Calculated properties

Cs2RbHg12As9 [Cmmm]; PBEsol; mean density of states in a window of roughly ±0.4 eV centred on EF: 0.363 states/eV per atom
In4SbAs3Sn4S4 [R3m]; HSE06; mean density of states in a window of roughly ±0.4 eV centred on EF: 0.089 states/eV per atom
NbCoGe [Pnma], +1.5% uniaxial strain along [001]; r2SCAN; mean density of states in a window of roughly ±0.4 eV centred on EF: 0.546 states/eV per atom; ΔE vs. the undeformed cell: 2.374 meV per atom; applied uniaxial stress (σ > 0 for tension): 3.662 GPa
Co2AgAl4 [R-3m], spins alternating (11-20) planes; r2SCAN; mean density of states in a window of roughly ±0.4 eV centred on EF: 0.426 states/eV per atom; maximum site-projected spin moment: 0.908 μ_B